First-principles data

We ran DFT-HSE06 on O3-NaScO2 (space group R-3m, no. 166) (wavelength: 589) and found that its index of refraction at λ = 589 nm (HSE06) is 1.84 and its Δn at 589 nm (HSE06 bands) is 0.102.